Within r2SCAN, the (11$\bar{2}$0) surface plane of ordered AlP$_{0.5}$As$_{0.5}$ in R3m, no. 160 (5.9 Å film) (remark: doubtful: it includes the strain energy of another functional's geometry) is found to have a surface energy of 1.00 J/m2.

Within PBE, the (100) surface plane of Fe$_{2}$Co in Fmmm, no. 69 (7.1 Å film) is found to have a surface energy of 2.51 J/m2.

The (010) surface plane of Ba$_{3}$P$_{4}$ in Fdd2, no. 43 (13.8 Å film) was studied in PBE, where its surface energy equals 0.45 J/m2.

The (11$\bar{2}$0) surface plane of ordered ZnS$_{0.5}$Te$_{0.5}$ in R3m, no. 160 (4.0 Å film) was studied in LDA (remark: doubtful: it includes the strain energy of another functional's geometry), where its surface energy equals 0.40 J/m2.

Within PBEsol, the (001) surface plane of Hf$_{3}$C$_{2}$N in Immm, no. 71 (14.6 Å film) is found to have a surface energy of 4.28 J/m2.

The (100) surface plane of SnSi$_{2}$CGe$_{2}$ in Imm2, no. 44 (5.4 Å film) was studied in MACE-MPA-0 (machine-learned potential), where its surface energy equals 0.61 J/m2.

Within revPBE, the (100) surface plane of tetragonal hafnium oxide (5.3 Å film) (remark: doubtful: it includes the strain energy of another functional's geometry) is found to have a surface energy of 1.47 J/m2.

Within PBE, the (110) surface plane of ordered CuIn$_{0.5}$Al$_{1.5}$ in Fmm2, no. 42 (4.3 Å film) (remark: doubtful: it includes the strain energy of another functional's geometry) is found to have a surface energy of 1.01 J/m2.

Within r2SCAN, the (11$\bar{2}$0) surface plane of CuPt-ordered Ga$_{0.5}$Al$_{0.5}$As in R3m, no. 160 (12.2 Å film) is found to have a surface energy of 0.79 J/m2.

The (111) surface plane of face-centered cubic palladium (9.0 Å film) was studied in WC (remark: doubtful: it includes the strain energy of another functional's geometry), where its surface energy equals 1.68 J/m2. Experimentally, Pd (fcc, Fm-3m) has a mean surface energy of 2.1 J/m².

The (10-10) surface of wurtzite ZnSe in P63mc (6.9 Å film) was studied in PBEsol, where its surface energy equals 0.36 J/m2. When ZnSe (F-43m) is measured, the surface energy is 0.6 J/m² ((110) face, fracture energy, fracture experiments).

The (110) surface plane of VMn in Pm$\bar{3}$m, no. 221 (6.0 Å film) was studied in PBE (remark: doubtful: it includes the strain energy of another functional's geometry), where its surface energy equals 3.31 J/m2.

The (100) surface of Ag2CuSn in Pmn21 (7.1 Å film) was studied in r2SCAN (remark: doubtful: it includes the strain energy of another functional's geometry), where its surface energy equals 0.78 J/m2.

Within PBE, the (11-20) surface of TiHfCN in R3m (9.4 Å film) (remark: doubtful: it includes the strain energy of another functional's geometry) is found to have a surface energy of 3.24 J/m2.

Within MACE-MPA-0 (machine-learned potential), the (001) surface of CoNiGeSi in P21 (4.6 Å film) is found to have a surface energy of 1.13 J/m2.

Within PBEsol, the (11$\bar{2}$0) surface plane of AgCu in P3m1, no. 156 (8.2 Å film) is found to have a surface energy of 1.24 J/m2.